DFT results

## reactant-side complex (gas-phase protolysis, WOF<sub>4</sub> + H<sub>2</sub>O<sub>2</sub> → WO(OOH)F<sub>3</sub> + HF), spin singlet
r2SCAN-D4//ωB97X-D3(BJ) results
remark: not checked against measurements
enthalpy at 298 K relative to the separated reactants: -67.9 kJ/mol